Compound  Symmetry  System  Theory  Result
SrSnHf2O6  No. 123  -  PBE0@PBE  computed Eg^dir 4.875 eV
Mg2CdZnS4  No. 8  R3m ordering  r2SCAN0  computed energy band gap 4.05 eV
BaNiGe2  Cmcm  -  MACE-MPA-0 (machine-learned potential)  ΔEf -0.45 eV/atom
CaNiSn  No. 129  -  PBEsol  lowest ω_opt(Γ) (< 0 if imaginary) 22.62 1/cm
Y4Sb3S  No. 25  -  PET-OMAD-S (machine-learned potential)  K0 65 GPa
HfRuBr6  P-31m  -  LDA  G_VRH 11.84 GPa; VRH Young's modulus 29.94 GPa; elastic stiffness constant C11 32.71 GPa; elastic stiffness constant C12 9.69 GPa; elastic stiffness constant C13 11.69 GPa
Co2Ni2AgAl5  No. 10  -  LDA  N(E) within ~0.2 eV of EF 0.516 states/eV per atom
ZrHf3Si3Ge  No. 6  using the ZrTi3Si3Ge cell parameters  r²SCAN  N(E) within ~0.2 eV of EF 0.232 states/eV per atom